Computed values

CsTaAs2O8 (C2/m), -1% biaxial strain in the (010) plane
functional: DFT (PBEsol)
energy difference ΔE with respect to the unstrained lattice: 0.734 meV per atom
mean in-plane stress σ∥ (positive = tensile): -0.386 GPa

Na2BaSrB2O6 (Cm), +2% biaxial strain in the (100) plane
functional: PET-OMAD-S (machine-learned potential)
energy difference ΔE with respect to the unstrained lattice: 3.841 meV per atom
mean in-plane stress σ∥ (positive = tensile): 2.388 GPa

WIrCo2 (#63), (010) in-plane biaxial strain of +0.8%
functional: PET-OMat-S (machine-learned potential)
energy difference ΔE with respect to the unstrained lattice: 2.788 meV per atom
mean in-plane stress σ∥ (positive = tensile): 4.319 GPa

Sc2FeCo3 (#166), (0001) in-plane biaxial strain of -1.6%
functional: MACE-MPA-0 (machine-learned potential)
energy difference ΔE with respect to the unstrained lattice: 4.973 meV per atom
mean in-plane stress σ∥ (positive = tensile): -3.723 GPa

ScAuAl (#190), (10-10) in-plane biaxial strain of +0.8%
functional: SG4
remark: doubtful: the k-mesh, or the interpolation on it, may be too coarse
energy difference ΔE with respect to the unstrained lattice: 1.193 meV per atom

TiW2Mo4Al (#160), [0001] axis strained uniaxially by -1%
functional: EAM (force field)
energy difference ΔE with respect to the unstrained lattice: 1.331 meV per atom
tension-positive uniaxial stress: -2.648 GPa

Ta3Cu5 (P4/mmm), +2.4% biaxial strain in the (001) plane
functional: DFT (r2SCAN)
remark: doubtful
energy difference ΔE with respect to the unstrained lattice: 7.576 meV per atom

Te2SeSO8 (Cm), +1% uniaxial strain along [010], other dimensions held
functional: DFT (PBEsol)
energy difference ΔE with respect to the unstrained lattice: 0.867 meV per atom
tension-positive uniaxial stress: 2.233 GPa